First-principles data

Within DFT-LDA, ordered Mg0.25Zn0.75ZrBi in I4mm (remark: doubtful: it includes the strain energy of another functional's geometry) is found to have a ΔH_mix relative to MgZrBi (P4/nmm) and ZnZrBi (P4/nmm) of 12.75 meV per atom.